First-principles data

BaZrO2F2 (R3m)
functional: PBE
E_f: -3.38 eV per atom

TiWCP (P-6m2)
functional: PBE
atomic volume: 12.6 Å³/atom

Ge2SbScO5 (P3m1)
functional: rev-vdW-DF2
E_f: -1.70 eV per atom

BiSb3Se4Te2 (Pm), (001) plane strained biaxially by +3%, remaining dimensions unchanged
functional: optB88-vdW
calculated energy band gap: 0.31 eV